amorphous Al2O3 with 7.2 OH per 100 Å² of surface, MoO2Cl2 adsorbed on a full inhibitor layer of hexanethiol (bound by HexSH + OH* → C6H13S* + H2O; 4.5 per nm²), less one molecule per cell,, 1.11 nm² cell
functional: r²SCAN+rVV10
remark: not checked against measurements; includes a rearrangement of the surface; one patch of a glass that a learned potential made; the slab has a lower form
molecular adsorption energy (negative if bound): -0.55 eV

MoSi2 [I4/mmm], C11b structure, in tension along [111], other stresses relaxed
functional: r2SCAN
remark: past the first instability in r2SCAN
transverse strain perpendicular to the loading direction and to [1-10] at 12.5% tensile strain: -1.2 %
transverse strain perpendicular to the loading direction and to [1-10] at 15% tensile strain: -1.4 %
transverse strain perpendicular to the loading direction and to [1-10] at 16.3% tensile strain: -1.6 %
transverse strain perpendicular to the loading direction and to [1-10] at 16.9% tensile strain: -1.7 %
transverse strain perpendicular to the loading direction and to [1-10] at 17.5% tensile strain: -1.8 %
transverse strain perpendicular to the loading direction and to [1-10] at 18.1% tensile strain: -1.9 %

Ge dangling bond with three Ge back-bonds in the near-interface region of Ge(001) covered by GeO2, 0.9 Å into the Ge from interface 1, total charge +1, reaction: Ge-H + H in a bond of the channel → bare Ge + H2
functional: r2SCAN
remark: one path at one site in one model; an end point may not be fully relaxed; more than one step, with one saddle converged; a lower spin state wasn't relaxed; not checked against measurements
TS energy vs. isolated DB⁰ + H2(g) + h⁺ at the Ge VBM: 1.47 eV

stack of HfO2 (monoclinic, (010) orientation) between TiN(001) electrodes with its oxygen content raised by 7.5 atoms/nm², Hf atom (bonded to 8 O at 2.08 to 2.38 Å; 3.2 Å into the monoclinic HfO2(010) from the electrode's outer plane) in a stack
functional: r2SCAN
remark: one small model of the interface
Bader charge on Hf in the ground state: 2.75 e
screening charge (electrons gained) on the core-hole atom in bands within roughly 1 eV of EF: 0.29

aq. reaction producing CH4 + SiF(OSiH3)3 from Si(CH3)(OSiH3)3 + HF, undissociated molecules at 1 mol/L in pure water, no explicit solvent
functional: r²SCAN-D4/SMD//B3LYP-D4
remark: checked against only a few measurements; the continuum hydrates HF too weakly
Gibbs free energy of reaction at 25 °C: -133.6 kJ mol⁻¹

gaseous CHF2CHF2, name: 1,1,2,2-tetrafluoroethane
functional: binary-encounter-Bethe (BEB) theory on Hartree-Fock orbitals with an ωB97M-V threshold
remark: not checked against measurements; its ionization threshold is unsure
total ionisation cross section σ_ion for 15 eV electrons: 0.113 Å²
total ionisation cross section σ_ion for 20 eV electrons: 0.601 Å²
total ionisation cross section σ_ion for 30 eV electrons: 2.67 Å²
total ionisation cross section σ_ion for 50 eV electrons: 5.35 Å²
total ionisation cross section σ_ion for 70 eV electrons: 6.58 Å²
total ionisation cross section σ_ion for 100 eV electrons: 7.21 Å²

Pca2₁ Hf0.5Zr0.5O2, (111) film at -3% biaxial strain, one quasi-random Hf16Zr16O64 cell, single domain, axis 1 the long one and 3 along the polarization as counted from fluorite
functional: PBEsol
remark: not checked against measurements
clamped-film piezoelectric coefficient d33,f along the film normal: -3.89 pm/V

zinc-blende GaP [F-43m], Mo on Ga's site, charge +1, 2 unpaired electrons
functional: PBEsol
remark: from a small supercell, whose images affect the defect strongly
Mo–P distance to the 4 nearest P neighbors: 2.34 Å
harmonic molybdenum–phosphorus stretch constant for the 4 closest phosphorus atoms: 9.9 eV/Å²

rutile-structured TiO2 with Ti-site co-substitution of 1 Al and 1 Ta per 8-f.u. supercell, lowest arrangement found, (110) film clamped to the lattice of IrO2, space group Cm, the ideal rutile cell's axes a ≤ b, single domain at 0 K and fixed strain
functional: LDA
remark: the same calculation in r2SCAN+rVV10 missed its lab check; for one orientation of the dopants; the cell is polar, so this may be a frozen ferroelectric's response; undoped rutile TiO2 comes out much too soft
average static dielectric constant: 163
static k value in the film thickness direction: 94.1
εa(0): 156
b-axis static dielectric constant: 156
static dielectric tensor component εcc: 176

8-formula-unit perovskite SrHfO3 cell containing 2 Nb in place of Hf and 1 vacant Sr site, lowest arrangement found, stress-free, space group P1, pseudocubic axes a ≤ b ≤ c
functional: PBEsol on r²SCAN+rVV10 geometries
remark: not checked against measurements
site-averaged aa component of the Sr Born effective charge tensor: 2.46 e
mean Born effective charge Z*bb of Sr: 2.51 e
site-averaged BEC of Sr along c: 2.52 e
site-averaged aa component of the Hf Born effective charge tensor: 6.05 e
mean Born effective charge Z*bb of Hf: 5.98 e
site-averaged BEC of Hf along c: 6.13 e

In–O bond cleavage in In(OH)2(H2O)-OIn(OH)2(H2O) (a cluster model of In2O3) by OH⁻ in aqueous solution, 3 further explicit waters, etchant at 1 mol/L, hydrolysis
functional: ωB97M-V/SMD//B3LYP-D4
remark: this method missed its lab check; includes the metal's uptake of water; the metal may hold too few waters; forms with a further bridge, which can be much lower, were left out
electronic energy change on forming the reactant complex from the isolated reactants: -149.8 kJ mol⁻¹
relative electronic energy of the In–O cleavage transition state (separated reactants as zero): -117.3 kJ mol⁻¹
product complex (PC) electronic energy relative to infinitely separated reactants: -118.1 kJ mol⁻¹

the third transition state in the aqueous cleavage of the Si-N bond of Si(OSiH3)3-NHSiH3 (a cluster model of silicon oxynitride) by HF, 3 further explicit waters, etchant at 1 mol/L, associative path; at this point: Si-N breaks
functional: B3LYP-D4/C-PCM
length of the Si–N bond to the leaving group: 2.462 Å
abs(ν_imag): 188 cm-1

Ir-In compound IrIn2 [Fddd], r2SCAN structure, axes a < b < c
functional: r²SCAN + SOC
ballistic conductance per unit area across the (001) plane: 0.413 ×10¹⁵ S/m²
ballistic conductance per unit area across the (100) plane: 0.540 ×10¹⁵ S/m²
ballistic conductance per unit area across the (010) plane: 0.455 ×10¹⁵ S/m²
ballistic conductance per unit area across the (110) plane: 0.508 ×10¹⁵ S/m²
ballistic conductance per unit area across the (101) plane: 0.532 ×10¹⁵ S/m²
ballistic conductance per unit area across the (011) plane: 0.454 ×10¹⁵ S/m²

amorphous SiO2 with 4.1 OH per 100 Å² of surface, inhibitor layer of ethanol (bound by EtOH + OH* → C2H5O* + H2O), 1.45 nm² cell
functional: rev-vdW-DF2//r²SCAN+rVV10
remark: r2SCAN+rVV10 missed its lab check on layers' densities and losses; one patch of a glass that a learned potential made; the slab has a lower form; this layer may not form
reaction energy per newly adsorbed molecule as the surface density rises from 0 to 0.7 molecules/nm²: -0.21 eV
reaction energy per newly adsorbed molecule as the surface density rises from 0.7 to 1.4 molecules/nm²: -0.18 eV
reaction energy per newly adsorbed molecule as the surface density rises from 1.4 to 2.1 molecules/nm²: -0.11 eV
reaction energy per newly adsorbed molecule as the surface density rises from 2.1 to 2.8 molecules/nm²: -0.03 eV
reaction energy per newly adsorbed molecule as the surface density rises from 2.8 to 3.4 molecules/nm²: 0.00 eV
reaction energy per newly adsorbed molecule as the surface density rises from 3.4 to 4.1 molecules/nm²: 0.36 eV

ZrO2 in the tetragonal P42/nmc phase with 6.25% aluminum and 3.12% tungsten substitution on the cation sublattice, stress-free, one quasi-random Zr29Al2WO64 cell
functional: r²SCAN+rVV10
remark: the tetragonal cell is distorted, and is tetragonal only on average
volume/cation: 33.65 Å³

dissociation of gaseous InF(OH) into InF and OH
functional: PBE0-D3(BJ)//ωB97X-D3(BJ)
remark: not checked against measurements
D_0: 1.49 eV

an extra Sb atom in hydrogenated amorphous silicon carbonitride (SiCN:H) with 39% H, Fermi level at mid-gap
functional: r²SCAN+rVV10 on r²SCAN geometries
remark: not checked against measurements; the glass is a bond-switching model
preferred charge state: 0.00 e

substitutional Mg on the Al site at the 180° domain wall lying in the (21-30) plane of wurtzite AlN, an IDB* with a kink every 2½ cells, whose step moves those kinks, charge -1, one defect per 82 Å² of wall
functional: r²SCAN+rVV10
remark: not checked against measurements
Eb of the pristine domain wall (same wall area): 1.025 eV

aluminium nitride, Hg replacing Al, in its lowest form at each charge
functional: r2SCAN
remark: not checked against measurements
lowest eigenvalue of the elastic dipole tensor in charge state -1, with the Fermi level at the VBM (positive for lattice expansion): 10.6 eV
intermediate principal component of the defect elastic dipole in charge state -1, Fermi energy at the valence-band maximum, positive for a defect that expands the host: 18.3 eV
highest elastic dipole principal value for the defect with charge -1, Fermi level at the top of the valence band (expansion positive): 18.3 eV

gas-phase reaction GeHMe3 → GeMe3 + H
functional: a collision-limit estimate on PBE0-D3(BJ)
remark: not checked against measurements
log10 of an upper bound on the high-pressure rate constant in s⁻¹ at 200 °C: -21.1
log10 of an upper bound on the high-pressure rate constant in s⁻¹ at 300 °C: -14.5
log10 of an upper bound on the high-pressure rate constant in s⁻¹ at 400 °C: -9.8

aqueous conversion of [In(C6H12NO4)(H2O)3]²⁺ (capped octahedral, singlet, ligand bound by 2 alcohol OH, 1 amine N and 1 carboxyl O, protonated at coordinated alcohol O ×2) to [In(C6H12NO4)(H2O)4]²⁺ (capped trigonal prismatic, singlet, ligand bound by 1 alcohol OH, 1 amine N and 1 carboxyl O, protonated at alcohol O and coordinated alcohol O), balanced by liquid water; ligand, in any protonation state: bicinate
functional: ωB97M-V/SMD//B3LYP-D4 with no outer waters
remark: not checked against measurements
ΔG°(25 °C): 34.2 kJ mol⁻¹

OH⁻ + ScO fragmentation channel in DEA to gaseous ScO(OH)
functional: ωB97M-V//ωB97X-D3(BJ)
remark: not checked against measurements
thermodynamic threshold (T = 0 K): 3.08 eV

interstitial H at the coherent interface of C54 TiSi2(001) with O-terminated α-quartz SiO2(0001), one solute atom per 0.59 nm², matched at 1:1 surface cells, rotated by 0.1°, SiO2 strained by -2.9% and -3.4%, with a the shortest axis and c the longest
functional: RPBE
remark: not checked against measurements; an idealized interface, with no sites tried inside the SiO2
minimum segregation energy over all sites, referenced to an interstitial site in bulk TiSi2 (negative = attractive): -0.53 eV

polar orthorhombic (Pca21) HfO2 with Sc on 3.12% of the cation sites and F on 1.56% of the anion sites, stress-free, one quasi-random Hf31ScO63F cell
functional: r²SCAN+rVV10
volume/cation: 33.11 Å³
mean polar displacement of the anions from their fluorite sites: 0.285 Å